| compound | system | theory | remark | oxygen-17 quadrupolar coupling C_Q [MHz] |
|---|---|---|---|---|
| InGaZnO4 (amorphous, low density, 5.24 g/cm³) | O atom (bonded to 1 In, 1 Ga and 1 Zn at 1.83 to 2.13 Å), defect-free quenched configuration #6 | HSE06 on r2SCAN geometries | such values missed their lab check; a learned potential made the glass | 5.28 |